Calculated properties

Formula; Symmetry; Theory; Remark; Maximum zone-center phonon frequency (no LO-TO splitting) [cm^-1]
ZnSiO3; No. 62; SevenNet-0 (machine-learned potential); without LO-TO splitting; 837